First-principles data

Al8SrBa [#123] | r2SCAN | heat of formation: -0.3 eV atom⁻¹
CaInSeBr3 [P3m1] | r2SCAN+rVV10 | heat of formation: -1.5 eV atom⁻¹
In9Ir2Cs [#191] | r2SCAN | heat of formation: -0.3 eV atom⁻¹
ThP2 [#11] | r2SCAN | heat of formation: -1.3 eV atom⁻¹
ZnSrSbAs [#129] | r2SCAN | heat of formation: -0.8 eV atom⁻¹
LaBi2O4Cl [P4/mmm] | r2SCAN | heat of formation: -2.2 eV atom⁻¹
Os2NdB2 [#70] | r2SCAN | heat of formation: -0.5 eV atom⁻¹
La3SbO7 [#63] | r2SCAN | heat of formation: -3.2 eV atom⁻¹
NbBa2O4 [#139] | r2SCAN+rVV10 | heat of formation: -3.1 eV atom⁻¹
PbPd2Te6 [P-3m1] | r2SCAN | heat of formation: -0.3 eV atom⁻¹
V2PN [P63/mmc] | r2SCAN | heat of formation: -1.0 eV atom⁻¹
Ga2CaI4 [#12] | r2SCAN+rVV10 | heat of formation: -1.0 eV atom⁻¹